DFT results

compound, space group, case, theory, remark, result
Ta2NbN3, P-6, -, PBEsol, -, volume 11.2 A^3/atom
InGaSb₂, "P3m1, #156", 2/2 SL, PBEsol, -, volume 31.4 A^3/atom
Pt3Pb2TeS, R3m, -, PBEsol, -, average DOS within approximately ±0.4 eV of the Fermi level 0.342 states/eV per atom
HfFeNi, "P4̄m2, #115", 2/2 SL, MACE-MPA-0 (machine-learned potential), -, VRH shear modulus G 70.07 GPa; aggregate Young's modulus Y (VRH) 184.8 GPa; Voigt-Reuss-Hill Poisson ratio ν_VRH 0.319; aggregate compressional wave velocity V_P 4.776 km/s; transverse sound velocity v_t of the polycrystalline aggregate 2.464 km/s; Debye temperature from elastic constants 340.4 K
CoO₂, -, nanosheet, LDA, -, average DOS within approximately ±0.2 eV of the Fermi level 0.796 states/eV per atom; degree of spin polarisation around E_F -59.95 %; maximum site-projected spin moment 0.736 μ_B
NbCr₂RuN₂, "P4mm, #99", -, PBE, -, lattice constant a 3.016 Å; c-axis lattice parameter 7.224 Å; density 8.239 g/cc; average nearest-neighbour interatomic distance 2.012 Å; ⟨d_NN⟩ for N 1.947 Å
Bi₂Te₂S, -, "nanosheet, bilayer, 180° twist, Te on top of S", PBE+D3(BJ), -, bilayer binding energy 0.399 J/m²
Y2Al2SiGe, C2/m, 2 + 2 superlattice, LDA, -, volume 18.9 A^3/atom
Cs₂CdPbBr₃Cl₃, "R3m, #160", 1/1 SL, PBEsol, -, density 4.549 g/cc; average nearest-neighbour interatomic distance 2.906 Å; lattice constant a 7.845 Å; c-axis lattice parameter 19.14 Å; mean separation ⟨d⟩ between bromine and its 2 closest neighbors 2.835 Å; mean separation ⟨d⟩ between chlorine and its 2 closest neighbors 2.709 Å
C, -, "nanosheet, parallel-stacked bilayer with C in the hollow position", rev-vdW-DF2, -, lattice constant a 2.465 Å; average nearest-neighbour interatomic distance 1.423 Å; thickness between the outermost atoms 3.353 Å; spacing d between monolayer centers in the bilayer 3.353 Å
LaLuGeI₂, -, "nanosheet, bilayer, 180° twist, I on top of Lu", PET-OMAD-S+D3(BJ) (machine-learned potential), -, bilayer binding energy 0.420 J/m²
Sn₄SSe₂Te, "Pmmm, #47", -, r2SCAN, -, lattice constant a 4.276 Å; lattice parameter b 6.090 Å; c-axis lattice parameter 8.552 Å; density 5.908 g/cc; average nearest-neighbour interatomic distance 2.978 Å; mean separation ⟨d⟩ between tin and its 6 closest neighbors 3.032 Å
MoWGe₂Si₂, "P4mm, #99", 1/1 SL, SevenNet-l3i5 (machine-learned potential), -, formation energy from the elements -0.22 eV per atom
WMoSeSTe₂, "P3m1, #156", 1/1 SL, rev-vdW-DF2, -, density 8.129 g/cc; average nearest-neighbour interatomic distance 2.573 Å; lattice constant a 3.383 Å; c-axis lattice parameter 13.32 Å; mean separation ⟨d⟩ between selenium and its 3 closest neighbors 2.552 Å; mean separation ⟨d⟩ between sulfur and its 3 closest neighbors 2.442 Å
Li₂BiSbS₄, "Pmma, #51", 2/2 SL, revTPSS, -, volume 20.6 A^3/atom
CdInAlS₄, -, "nanosheet, two monolayers stacked with a 180° twist, sulfur above deeper-lying sulfur", LDA, doubtful, electron affinity χ 4.43 eV